DFT results

CH3OH(ads) → CH3O(ads) + H(ads) on Ru(0001) at a CH3 precoverage of 5.9 nm⁻², surface cell area 1.02 nm² | r2SCAN+rVV10//rev-vdW-DF2 (remark: the same calculation in rev-vdW-DF2 missed its lab check on clean surfaces' barriers) | activation barrier from the adsorbed reactant: 0.63 eV | reverse activation barrier from the separately adsorbed products: 1.15 eV | energy of the transition state less that on the clean surface, both relative to the gas: 0.17 eV